DFT results

According to r2SCAN+rVV10, the reaction InCl3(g) → InCl2* + Cl* (dissociative adsorption) at two bonded surface atoms (bare Ge and bare Ge) on otherwise H-covered Ge(110) (1.36 nm² cell) has a new In-Ge bond length in the product of 2.59 Å and a new Cl-Ge bond length in the product of 2.21 Å.